{"compound": "clean α-Al2O3(0001)", "system": "surface Al atom (bonded to 3 O, and to S of the adsorbate; 0.3 Å above the adsorbate-free surface's top heavy atom) beside intact adsorbed MeSH, coverage 0.73 per nm²", "method": "r2SCAN on r2SCAN+rVV10 geometries", "Bader atomic charge q(Al) in the electronic ground state [e]": 2.45, "Bader charge on Al in the core-hole state, including the charge of the hole [e]": 2.84}